Calculated properties

HISS gives the (001) face of strontium orthosilicate (#70) (12.9 Å thick film) a calculated direct band gap of 5.837 eV.
r²SCAN predicts that GeHfSi2Ti2Zr3 (#38) has a mean Hf–neighbor distance (12 nearest neighbors) of 2.999 Å.
LDA gives the (001) surface of RbFeS2 (C2/c) (7.2 Å film) an average DOS within approximately ±0.2 eV of the Fermi level of 0.683 states/eV per atom, a spin polarization P close to the Fermi level of -44.65 % and a largest on-site spin moment of 2.085 μB.
PET-MAD-S 1.6 (machine-learned potential) gives Ti3TaNb2GeSi2 (Amm2) a bulk modulus of 163 GPa.
PBEsol gives HfO12Y4Zr2 (#2) a hole effective mass m_h* harmonically averaged over directions of 1.936 mₑ and an E_mix (ref. Y4Zr3O12 and Y4Hf3O12, both P-1) of -3.120 meV atom⁻¹.
HSE06 gives a neutral S-site vacancy (V_{S}) in a sheet of Hf2S6Sn (36 atoms per supercell) (remark: doubtful) a VBM depth below vacuum of 6.76 eV.
PBEsol gives AlNi4Zn (#12) an average DOS within approximately ±0.4 eV of the Fermi level of 1.072 states/eV per atom.
r²SCAN gives a neutral Ag-site vacancy (V_{Ag}) in AgCl3K (#15) (30 atoms per supercell) (remark: doubtful) a net μ_spin per cell of 1 μB and a largest on-site spin moment of 0.163 μB.